{"compound": "LiBaSb", "space_group": "Pnma", "system": "(100) surface", "method": "r2SCAN meta-GGA", "surface energy [J/m²]": 0.59}